Co2 Ge1 Ru2 Si3 [#6] by GGA-PBEsol => ΔH$_f$ -0.51 eV per atom
beta-PdBi, +1.5% uniaxial strain along [100] by LAK => mean density of states in a window of roughly ±0.4 eV centred on E$_F$ 0.443 states/eV per atom
TiTaNbC3 [I4mm] by MACE-MPA-0 (machine-learned potential) => volume 10.9 Å3/atom
Ti$_3$N$_2$O$_3$ [Cmc2$_1$, orthorhombic], +2.4% biaxial strain in the (001) plane, other dimensions held by GGA-PBE => CBM effective mass 1.75 m_e
ZnHgSSe [P3m1], at 0.5 GPa by HSE06@PBE => calculated electronic band gap 1.21 eV
Ni$_6$Pd$_3$PtFe$_2$ [Pmm2, orthorhombic] by MACE-MPA-0 (machine-learned potential) => lowest optical phonon frequency at Γ (imaginary shown as negative) 78.00 cm^-1
NbPb$_2$ScO$_6$ [Amm2, orthorhombic], -0.5% biaxial strain in the (001) plane by r²SCAN => distance from oxygen to the furthest atom in its first coordination sphere 2.391 Å, ε$_⊥$ (normal to the (001) plane) 0.385 %
SiC [P63mc] by GGA-PBEsol => a-axis lattice constant 3.078 Å, c 40.28 Å, ρ$_{calc}$ 3.223 g/cm^3, avg. NN distance r$_{NN}$ 1.885 Å [measured: SiC (4-layer polytype, P63mc): density = 3.2 g/cm³ (ceramic, sintered, mixed 4H/6H, powder with 1.69 wt% O)]